crystal & space group & theory & remark & result \\
\hline
CaNb₂Ir₂ intermetallic & I4/mmm & r2SCAN & metallic, and in good metals electrons carry most of the heat & carrier thermal conductivity at 300 K according to the Wiedemann–Franz law 38 W/(m K); ratio of bulk to shear moduli (K/G) 2.88; speed of longitudinal sound waves 4.83 km s⁻¹; transverse sound velocity 2.35 km s⁻¹; v_m 2.64 km s⁻¹; Θ_D 287 K; κ_L,min 0.71 W/(m K) \\
Ba₄AgIn₂ intermetallic & I4/mmm & r2SCAN & - & per-atom electron population of the occupied In(5p) states 3.1; DOS-weighted average of E − E_F over occupied In 5p states -0.82 eV \\
Rb₃PbSn₂Cl₉ (rubidium lead tin chloride) & P3̄m1 & r2SCAN+rVV10 & - & avg. Bader vol. (Rb) 33.0 Å³; avg. Bader vol. (Pb) 23.4 Å³; avg. Bader vol. (Sn) 20.5 Å³; avg. Bader vol. (Cl) 36.6 Å³ \\
WSb2O6 & P-1 & r2SCAN & - & second-order elastic constant C44 32.8 GPa; second-order elastic constant C55 32.7 GPa; second-order elastic constant C66 45.1 GPa; second-order elastic constant C14 0.0 GPa; second-order elastic constant C15 3.5 GPa; second-order elastic constant C16 15.2 GPa \\
MoSe₂Te₂W & P3m1 & r2SCAN+rVV10 & - & electron DOS effective mass 1.3 m0; effective density of states in the conduction band at 300 K 3.6e+19 cm⁻³; energy of the next conduction band above the lowest one 0.23 eV; effective mass of a hole (m*_h) 0.89 m0; hole DOS effective mass 1.4 m0; VB effective density of states at 300 K 4.2e+19 cm⁻³ \\
V2Ru & P-3m1 & r2SCAN & - & cell volume per atom 13.2 A^3/atom \\
TiRhCuZn intermetallic & I4̄m2 & r2SCAN & - & V_zz(Cu) -0.53 ×10²¹ V/m²; electric field gradient asymmetry η at the copper nucleus 0.00; absolute value of eQV_zz/h at the copper nucleus 2.82 MHz; highest-frequency Cu NQR line 1.41 MHz; V_zz(Zn) -0.16 ×10²¹ V/m²; electric field gradient asymmetry η at the zinc nucleus 0.00 \\
Na2YbCdSb2 & Pmc21 & r2SCAN+rVV10 & - & enthalpy of formation -0.72 eV atom⁻¹ \\